First-principles data

solid Nb(C7H7)(C5H4Me) (C7H7 has SMILES C1=CC=C[CH-]C=C1), molecular crystal, space group P21/c, Z = 4 in the primitive cell, hypothetical structure based on the Ta analogue by rev-vdW-DF2 => mean Nb–C bond distance 2.352 Å, shortest non-bonded C...H distance between molecules 2.56 Å, shortest intermolecular H···H distance 2.19 Å, shortest intermolecular C···C distance 3.55 Å